DFT results

formula; symmetry; case; functional; remark; result
monoclinic TaW7; C2/m, No. 12; -0.8% [100] uniaxial strain; r2SCAN; -; "density of states within about 0.2 eV of the Fermi energy 0.346 states/eV per atom; energy difference ΔE with respect to the unstrained lattice 1.243 meV/atom; axial stress under uniaxial loading (tensile positive) -2.964 GPa"
hexagonal antimony selenide iodide; P6_3mc, No. 186; -; rev-vdW-DF2; -; softest optical mode frequency at q = 0 (negative if unstable) 19.95 cm⁻¹
monoclinic Al6NP3As2; Pm, No. 6; -; MACE-MPA-0+D3(BJ) (machine-learned potential); without LO-TO splitting; maximum zone-center phonon frequency (no LO-TO splitting) 595 cm⁻¹
orthorhombic Zr3AlTe; Cmcm, No. 63; -; PBEsol; -; incompressibility 85 GPa